* H interstitial in 4:1:1 (In:Ga:Zn) amorphous In-Ga-Zn oxide, 174-atom supercell, sample 1: r2SCAN meta-GGA (remark: a learned potential made the glass; the activation energy is too high, to judge by measurements) long-range migration barrier from the lowest-energy site, charge state +1 1.55 eV
* H interstitial in 1:1:2 (In:Ga:Zn) amorphous In-Ga-Zn oxide, 162-atom supercell, sample 3: HSE06 (relaxed in HSE06) (remark: a learned potential made the glass; the activation energy is too high, to judge by measurements) long-range migration barrier from the lowest-energy site, charge state +1 1.05 eV
* interstitial H in non-crystalline In-Zn oxide of metal ratio In:Zn = 1:1, 162-atom supercell, sample 4: DD-PBE0 (remark: a learned potential made the glass; the activation energy is too high, to judge by measurements; corrected for the glass's own relaxation) long-range migration barrier from the lowest-energy site, charge state +1 1.50 eV
* H interstitial in amorphous In2O3, 180-atom supercell, sample 2: HSE06 (relaxed in HSE06) (remark: a learned potential made the glass; the activation energy is too high, to judge by measurements) long-range migration barrier from the lowest-energy site, charge state +1 1.35 eV
* interstitial H in non-crystalline In-Zn oxide of metal ratio In:Zn = 2:1, 168-atom supercell, sample 7: HSE06 hybrid DFT (remark: a learned potential made the glass; the activation energy is too high, to judge by measurements) long-range migration barrier from the lowest-energy site, charge state +1 1.40 eV
* interstitial H in amorphous In-Ga-Zn oxide (In:Ga:Zn = 4:2:3), 168-atom sample no. 2: DD-PBE0 (remark: a learned potential made the glass; the activation energy is too high, to judge by measurements) long-range migration barrier from the lowest-energy site, charge state +1 1.49 eV
* O-site vacancy in a low-density amorphous InGaZnO4 model (5.24 g/cm³), 168-atom supercell, sample 1: HSE06 hybrid DFT (remark: a learned potential made the glass; not checked against measurements; corrected for the glass's own relaxation) long-range migration barrier from the lowest-energy site, charge state +2 1.37 eV
* interstitial H in non-crystalline Ga-Zn oxide of metal ratio Ga:Zn = 5:1, 174-atom supercell, sample 7: HISS (remark: a learned potential made the glass; the activation energy is too high, to judge by measurements) long-range migration barrier from the lowest-energy site, charge state +1 1.39 eV